Calculated properties

Formula  Space group  Case  Method  Remark  Result
hexagonal La₂O₃  -  N-N pair (N_O–N_O), charge -1, spin 1/2, on the O site with 6 La at a mean 2.73 Å and the O site with 4 La at a mean 2.39 Å, about Cs symmetry, nucleus: La with 6 O at 2.37 to 2.80 Å and 1 N at 2.74 Å, 2.74 Å from the atom with the most spin  r²SCAN on HSE06 geometries  this charge is never the stable one  spin-up minus spin-down electron count in the atom's Voronoi cell -0.006 electrons
one Cl atom replacing one O atom in amorphous Ga-Zn oxide (Ga:Zn atomic ratio 5:1)  -  at an O site with original Ga–O bond lengths of 1.86, 1.86 and 1.95 Å, EF at the CBM, referenced to ½Cl₂ and ½O₂  HSE06 (relaxed in HSE06)  a learned potential made the glass; not checked against measurements; one site in one model; the ion has left its site, so it's more like an interstitial near a neutral vacancy  formation energy of the defect in the -1 charge state 1.96 eV
amorphous In-Ga oxide (In:Ga = 1:2)  -  O atom (bonded to 1 In and 2 Ga at 1.84 to 2.32 Å), defect-free, quenched sample 3  HSE06 on r²SCAN geometries  such values missed their lab check; a learned potential made the glass  ¹⁷O QCC (C_Q) 5.16 MHz
CH₃CHI(ad) on a Mo(110) slab preloaded with 2.3 acac ligands per nm²  -  1.75 nm² cell, acac: acetylacetonate  rev-vdW-DF2  an adsorbed state may be short-lived; the layer has a lower arrangement that the search missed  sum of net atomic Bader charges over the adsorbate -0.48 e
amorphous InGaZnO4 with 6.9 OH per nm²  -  band of the Ga-O stretch of OH bonded to Ga (the higher in wavenumber of 2 such; one mode per cell) at the reacting site before the step O-H* + MoO2Cl2 → O-MoO2Cl* + HCl, 1.2 nm² cell  PBEsol  not checked against measurements; one small patch, and a learned potential made the glass  absolute IR intensity A per cell (E-field perpendicular to the surface) 23 km/mol
wurtzite AlN  P6₃mc  Ti-Zr pair (Ti_Al–Zr_Al), charge 0, spin 1, about Cs symmetry, nucleus: Al with 4 N at 1.88 to 1.91 Å, 3.02 Å from the atom with the most spin, mean of 2 alike  HSE06  the ground state is unsure  ²⁷Al nuclear quadrupole coupling constant (NQCC) -1.90 MHz; asymmetry of the EFG tensor 0.89; spin-up minus spin-down electron count in the atom's Voronoi cell 0.003 electrons; s-orbital spin population in the atom's PAW sphere 0.001 electrons; p contribution to the site's PAW-sphere spin magnetisation 0.001 electrons
gas-phase dissociative electron attachment e⁻ + Mg(EtCp)(NH2) → Mg(EtCp)⁻ + NH2  -  -  ωB97M-V//ωB97X-D3(BJ)  not checked against measurements  thermochemical threshold Eth(0 K) 2.54 eV
interstitial hydrogen near the HfO₂/Si(001) heterointerface  -  0.1 Å into the amorphous HfO2 from interface 2, the lower (001) face of Si against HfO2, bonded to 1 O at charge +1, bonded to 1 H at charge -1  TASK  one site in one model; the defect moves or rebonds away from this site; its depth differs with its charge; the same calculation in HSE06 missed its lab check  +1/-1 trap level above the silicon valence band edge 0.55 eV
amorphous indium gallium oxide with an atomic In:Ga ratio of 2:1  -  O atom (bonded to 2 In and 2 Ga; 3.44 Å from the defect) at an O vacancy (charge 0; the missing O was bonded to 4 In; nearest metals In at 1.6 Å, In at 2.2 Å, In at 2.2 Å, In at 2.6 Å and In at 3.6 Å)  LAK on r²SCAN geometries  such values missed their lab check; a learned potential made the glass  ¹⁷O QCC (C_Q) 3.20 MHz
polar orthorhombic (Pca21) Hf0.5Zr0.5O2 with Zn on 3.12% of the cation sites and compensating vacancies on 1.56% of the O sites  -  (111) film at +2% biaxial strain, one quasi-random Zr16Hf15ZnO63 cell, uniform polarization reversal with oxygen crossing the cation planes, through Pbcm  r2SCAN  not checked against measurements  switching barrier Eb 164.7 meV per formula unit; energy difference between the reversed and initial states at fixed dopant positions -2.4 meV per formula unit; switched charge density along c divided by two (Ps) 72.0 μC/cm2
Si₂Cl₆* → SiCl₂SiCl₃* + Cl* on a NiSi(111) slab (Ni/Si-terminated) with a preadsorbed Cl coverage of 5.2 nm⁻²  -  A = 1.16 nm²  RPBE//rev-vdW-DF2  the barrier may be too high, as the path starts above the reactants' lowest state; the layer rearranges into a higher form than its reference, and a lower one may exist; the search may have missed a lower arrangement of the layer  saddle-point energy with respect to the gaseous reactant 2.91 eV; TS energy shift, covered minus clean surface, gas-referenced 1.65 eV
amorphous indium gallium zinc oxide with an atomic ratio of In:Ga:Zn = 10:1:1  -  O atom (bonded to 3 In; 2.57 Å from the defect) at an O vacancy holding one H (charge +1; as H on metal; the missing O was bonded to 3 In and 1 Zn; nearest metals In at 2.2 Å, In at 2.3 Å, Zn at 2.7 Å, In at 2.7 Å and Zn at 3.6 Å)  LAK on r²SCAN geometries  such values missed their lab check; a learned potential made the glass  ¹⁷O QCC (C_Q) 3.73 MHz
gas-phase dissociative ionization e⁻ + VEt4 → VEt3 + C2H5⁺ + 2 e⁻  -  -  ωB97M-V//ωB97X-D3(BJ)  not checked against measurements  thermochemical threshold Eth(0 K) 9.90 eV
V_O defect in the interface region of a-Al₂O₃ on a-SiO₂  -  0.5 Å into the amorphous SiO2 from interface 1, total charge 0, reaction: the O vacancy + H2 → 2 H on its cations  r2SCAN  one path at one site in one model; not checked against measurements  forward energy barrier 2.39 eV; barrier height for the reverse reaction 2.74 eV; energy difference between final and initial states, E_f − Ei -0.35 eV
a 5-atom Nb cluster on bare monoclinic HfO2(-111)  -  lowest form found, unreacted with the surface  PBEsol  the same calculation in r2SCAN+rVV10 missed its lab check; the program warned about an electronic state  cohesive energy per atom of the adsorbed cluster, including its bonding to the surface, vs. free atoms (positive = bound) 5.71 eV
zinc-blende GaAs  F4̄3m  Pd on the Ga site, most stable configuration of each charge state  DD-r²SCAN  the spin is unsure  relaxation volume for q = +1, EF at the VBM 0.3 Å³; relaxation volume for q = +1, EF at the CBM 18.6 Å³; minimum dE_f/dε over defect orientations for biaxial tensile strain in the (001) plane, q = +1, EF at the VBM -63 meV/%; largest (most positive) strain derivative of the formation energy among defect orientations, (001) biaxial tension, charge state +1, Fermi level at the valence band maximum 29 meV/%; minimum ∂E_form/∂ε over orientations, uniaxial tension along [110] with lateral relaxation, charge state +1, Fermi level at Ev -31 meV/%; formation energy change per unit tensile strain under [110] uniaxial stress, highest value over orientations, q = +1, EF at the valence band maximum 14 meV/%
the aqueous equilibrium [Sn(H3SiO4)(H2O)4]⁺ ⇌ [Sn(H3SiO4)(OH)(H2O)2] + H2O + H⁺  -  ligand, in any protonation state: silicate  DLPNO-CCSD(T)/CBS//B3LYP-D4 plus ωB97M-V/SMD solvation with no outer waters and a literature proton hydration energy  the same calculation in ωB97M-V/SMD missed its lab check; the method's mean absolute error on like measurements is 4.4 log units  acidity constant pK_a at 25 °C 0.6
bare ZrN(100)  -  recoil ejection of Zr from the surface, kick along the outward normal to the Zr atom, which has 5 Zr-N bonds to the surface and lies 0.14 Å below the highest atom, 0.84 nm² cell at 0 K  r²SCAN molecular dynamics  not checked against measurements; the free atom's calculated spin isn't the real one's  estimated outward kinetic energy of the ejected Zr atom after a recoil of 10.39 eV 0.40 eV; estimated outward kinetic energy of the ejected Zr atom after a recoil of 13.89 eV 3.94 eV
TaN  P6̄2m  solute In atoms, chemical potentials bounded by the elemental phases or spontaneous vacancy formation, competing compounds not considered  RPBE on r²SCAN geometries  not checked against measurements; may not be converged with the cell's size; this route is in doubt  Ta-rich equilibrium activation enthalpy of interstitial diffusion, with its most stable site as the zero of energy 10.13 eV; N-rich equilibrium activation enthalpy of interstitial diffusion, with its most stable site as the zero of energy 12.09 eV
Al₃Ni₂  P3̄m1  solute Sc atoms, chemical potentials bounded by the elemental phases or spontaneous vacancy formation, competing compounds not considered  optB86b-vdW on r²SCAN geometries  the same calculation in r2SCAN missed its lab check; may not be converged with the cell's size; this route is in doubt  Ni-rich equilibrium activation enthalpy of diffusion via V_Ni, with its most stable site as the zero of energy 6.42 eV; equilibrium activation energy Q for diffusion via Ni vacancies in the Al-rich limit, measured from its lowest-energy site 2.31 eV
AlNi  Pm3̄m  Ir on the Al site  optB86b-vdW on r²SCAN geometries  not checked against measurements  solution energy of Ir relative to bulk Ir and bulk Al 1.42 eV
(001) TiO₂/SiO₂ SL (anatase)  -  alternating 5 and 1 cation layers, stress-free, space group I4̄m2  r²SCAN+rVV10  not checked against measurements; functionals give different space groups  fractional contribution of oxygen to the valence band edge 0.91; fractional contribution of titanium to the valence band edge 0.09; relative contribution of Ti orbitals to the CB edge 0.98
theta-Al₂O₃  C2/m  N-Si pair (N_O–Si_Al), most stable configuration of each charge state  r2SCAN  the pair may not be bound; one charge would lose its carrier to a band; not checked against measurements  charge-state transition level (+/2+) referenced to the VBM -0.57 eV; pressure coefficient of ε(+2/+1) − EV -14 meV/GPa; pressure dependence of the (+2/+1) level depth below EC, d(EC − ET)/dP 59 meV/GPa
amorphous SiO₂ bearing 2.1 trimethylsiloxy (OSiMe3) groups and 2.1 OH per nm²  -  C atom (in C5H8O2; bonded to H and 2 C) of reacted acetylacetone (enol) (turned into C6H11O2 (with CH3 from the slab, on Si)), at a coverage of 0.69/nm²  PBEsol ΔSCF on r²SCAN+rVV10 geometries  not checked against measurements; one small patch, and a learned potential made the glass; the surface is metastable, as it has a lower form; other products may be lower  chemical shift ΔEb of the C 1s photoelectron line, taking C attached to H and 2 other C in gaseous acetylacetone as zero -1.45 eV
CH₃OH(ads) → CH₃O(ads) + H(ads) on Ru(101̄5) at an O precoverage of 8.9 nm⁻²  -  A = 1.35 nm²  harmonic transition-state theory on optB88-vdW//rev-vdW-DF2  the same calculation in rev-vdW-DF2 missed its lab check on clean surfaces' barriers; the layer rearranges into a higher form than its reference, and a lower one may exist; the search may have missed a lower arrangement of the layer  log10 of the rate constant of the forward reaction in s⁻¹ at 200 °C 0.4; log10 of the rate constant of the forward reaction in s⁻¹ at 300 °C 2.7; log10 of the rate constant of the forward reaction in s⁻¹ at 400 °C 4.3; 300 °C reverse rate constant per site at unit coverages, log10(k/s⁻¹) 4.9
amorphous indium zinc oxide with an atomic In:Zn ratio of 1:2  -  Zn atom (bonded to 3 O; to 4 O without the defect; 2.22 Å from the defect) at interstitial H (charge -1; as a hydroxyl; nearest metals Zn at 2.2 Å, Zn at 2.4 Å, Zn at 2.5 Å, Zn at 2.5 Å and Zn at 2.6 Å)  r2SCAN  not checked against measurements; a learned potential made the glass; it may ionize in a larger cell; metals trap two of the electrons, and in HSE06 such forms are almost never as stable as charge +1; includes a lasting rearrangement of the glass; without the cell's charged background, about 0.2 eV higher per unit of positive charge; with the core hole its sign may differ  initial-state ΔBE(Zn 1s) vs. the Zn mean in the defect-free film 1.06 eV; initial-state ΔBE(Zn 1s) vs. the same atom without the defect 0.90 eV
rock salt AlN with B on 4.17% of the cation sites and Gd on 4.17% of the cation sites  -  stress-free, one quasi-random Al44B2Gd2N48 cell  r2SCAN  the same calculation in r2SCAN+rVV10 missed its lab check  ΔE vs. wurtzite (B4) 413.3 meV per formula unit
gas-phase protonolysis WO₂Cl₂ + CH₃C(O)OH → WO₂(CH₃C(O)O)Cl + HCl  -  -  ωB97X-D3(BJ)  -  ΔS_rxn at 298 K and 1 bar -27.9 J/(mol K); zero-point energy difference (products minus reactants) -11.9 kJ mol⁻¹
fluorinated wurtzite ZnO (101̄0) surface with an F coverage of 11.9 nm⁻²  -  ligand transfer F* + GeCl4 → Cl* + GeFCl3, which hands Cl to a top Zn atom (originally bonded to 4 F and 1 O), cell area 1.34 nm²  HSE06-D3(BJ)//r²SCAN+rVV10  not checked against measurements; the surface is metastable, as it has a lower form  energy of the deepest minimum found relative to the separated reactants -1.19 eV; reaction energy from the most strongly bound state found to the separated products 0.72 eV
ordered GeSe₀.₇₅S₀.₂₅  P1̄  Co in an interstitial position, atomically ordered alloy  r²SCAN+rVV10 with HSE06 band edges  a lower state may be missing; a charge may not be stable  ZPL energy for hole capture by the 0 charge state 0.74 eV; relaxation energy E_rel (hole capture, initial charge 0) 0.42 eV; classical energy barrier for hole capture by multiphonon emission at charge 0 0.06 eV
zinc-blende GaP  F4̄3m  Mg-vacancy pair (Mg_Ga–Vac_P), charge +1, spin 1/2, about C3v symmetry, nucleus: Ga with 4 P at 2.36 to 2.39 Å, 3.67 Å from the atom with the most spin, mean of 3 alike  DD-PBE0 on HSE06 geometries  this charge is never the stable one; the isotropic part lacks core polarization  ⁶⁹Ga isotropic hyperfine coupling 12.0 MHz; Ga-69 dipolar hyperfine constant A_dip (A∥ = A_iso + 2A_dip) 1.59 MHz
interstitial H near the HfO₂/In-terminated InAs(001) interface  -  1.3 Å into the InAs from interface 1, the upper cation-terminated (001) face of InAs against HfO2, bonded to 1 O at charge +1, bonded to 1 O at charge -1  r2SCAN  one site in one model; the H stays a proton, with its electrons on the stack's own atoms; its depth differs with its charge; the same calculation in HSE06 missed its lab check  U_eff (q = 0) -2.92 eV